[ωB97M-V/SMD//B3LYP-D4] Si-O cleavage by aqueous HF/HCl in a Si(OH)₂F-OSi(OH)₃ cluster representing SiO₂, associative route in 1 M pre-associated etchant with 3 extra explicit solvent waters (remark: this method missed its lab check): Gibbs energy of activation at 25 °C taken as the largest increase from the reactants or any preceding minimum = 37.4 kJ mol⁻¹, log10 of the per-bond transition state theory rate in s⁻¹ at 25 °C with 1 M preformed etchant complex = 6.2
[r2SCAN-D4/SMD//B3LYP-D4] breaking of the Ge-O bond in a cluster model of GeO₂, GeCl₂(OH)-OGeH₃, on reaction with OH⁻ in the aqueous phase, 3 additional explicit H₂O, etchant at 1 mol L⁻¹, associative reaction path (remark: this method missed its lab check): Gibbs energy of activation at 25 °C taken as the largest increase from the reactants or any preceding minimum = 40.2 kJ mol⁻¹, per-bond log10 TST rate (rate in s⁻¹) for 1 M etchant at T = 25 °C = 5.7
[PBE0-D3(BJ)/SMD//B3LYP-D4] wet-etch step in which aqueous F⁻ breaks the Ge-Si bond of the SiGe cluster model Ge(SiH₃)₂F-SiH₃, reactants plus 3 explicit H2O, etchant conc. 1 M, direct non-adduct route (remark: this method missed its lab check; ωB97M-V's barriers for Ge and SiGe are far above those from measured etch rates): Gibbs energy of activation at 25 °C taken as the largest increase from the reactants or any preceding minimum = 151.8 kJ mol⁻¹, per-bond log10 TST rate (rate in s⁻¹) for 1 M etchant at T = 25 °C = -13.8
[r2SCAN-D4/SMD//B3LYP-D4] the aqueous cleavage of the Si-Si bond of SiH-Si across the dimer of a nine-atom cage cut from Si(100) and capped with H (a cluster model of silicon) by F⁻, 3 further explicit waters, etchant at 1 mol/L, an alternative to the lowest path found, associative path (remark: this method missed its lab check; rough, as a constrained structure stands in for a saddle): Gibbs energy of activation at 25 °C taken as the largest increase from the reactants or any preceding minimum = 76.6 kJ mol⁻¹